r²SCAN+rVV10 gives a shorted parallel-plate capacitor made of (0001)-oriented WZ Ga$_{0.67}$Sc$_{0.33}$N and (001)-oriented, ruthenium-terminated RuAl electrodes (8 cation planes thick, ordered alloy with zigzag chains of the rarer cation, CsCl-type RuAl strained to fit the film, single domain, at the interface that the polarization points away from) (remark: not checked against measurements; an interface reacted) an areal number density of film Sc to electrode Ru contacts of 12.9 per nm², a minimum distance between Sc in the film and Ru in the electrode of 2.72 Å and a mean contact distance between the film's scandium and the electrode's ruthenium atoms of 3.17 Å.